Crystal	Space group	Case	Method	Remark	Electron affinity (EA) [eV]
(110) Rb2PdF3Cl surface	Amm2	thickness t = 5.3 Å	DFT-PBEsol	-	3.26
magnesium bismuthide (Mg3Bi2)	-	(0001) thin film, slab thickness of about 14 Å	BEEF-vdW	-	4.76
CdAt2	R-3m	2D sheet, number of layers: 1	LAK	-	3.60
CsLiHgF6	P312	(11-20) surface, 5.5 Å film	DFT-PBEsol	doubtful: the cells may differ in a second way, such as a distortion that only some of them made, so their differences needn't come from the stated change	6.99
(001) SrGeN2 surface	P21/c	thickness t = 7.9 Å	optB88-vdW	-	2.14
InGaTe2	P-3m1	2D sheet, number of layers: 1	rVV10	doubtful	4.39
Sb2OS2	Cmc21	(110) surface, 11.1 Å film	HSEsol	-	3.92
Hf3Zr2S9Te	-	2D sheet	HLE17	doubtful	6.37